Simulation summary

Crystal  Symmetry  Case  Theory  Remark  Net spin moment of the cell [μB]  Largest spin moment on one atom [μB]
LaFe4Cu3O12  Im-3  neutral O vacancy, 40-atom cell  HSE06  doubtful  30  4.046
SnCa6O8  Fm-3m  point defect Fe_Sn, 1 of 4 replaced  SCAN+rVV10  -  2  1.773
CoSrO2Br  Cmcm  point defect V_O⁰, 30-atom host supercell  HSE06  -  12  2.118
SrNa2O2  P-3m1  point defect V_Na⁰, 45-atom host supercell  PBEsol  -  1  0.106
In2Ag2GeO6  C2/m  point defect V_In⁰, 33-atom host supercell  r2SCAN  doubtful: the moment doesn't fit the electron count, so bands are partly filled on this k-mesh  1.238  0.229
CuMg2Ca2P3  P63/mmc  point defect V_Ca⁰, 48-atom host supercell  PBEsol  doubtful  0.183  0.018
2H-Si  -  point defect Li_Si, 1 of 48 replaced  MS-B86bl  doubtful: the moment doesn't fit the electron count, so bands are partly filled on this k-mesh  1.501  0.115
FeNa2Se2  Ibam  point defect Fe_i⁰, 30-atom host supercell  LDA  not the ground state  26  3.072